Computed values

## YRuCuSi2 (I-4m2)
DFT (r2SCAN) results
yttrium 4d density of states at the Fermi energy per eV per yttrium atom: 0.43
ruthenium 4d density of states at the Fermi energy per eV per ruthenium atom: 0.87
copper 3d density of states at the Fermi energy per eV per copper atom: 0.18
silicon 3p density of states at the Fermi energy per eV per silicon atom: 0.23

## V5W7 (C2/m, monoclinic)
DFT (r2SCAN) results
vanadium 3d density of states at the Fermi energy per eV per vanadium atom: 0.71
tungsten 5d density of states at the Fermi energy per eV per tungsten atom: 0.34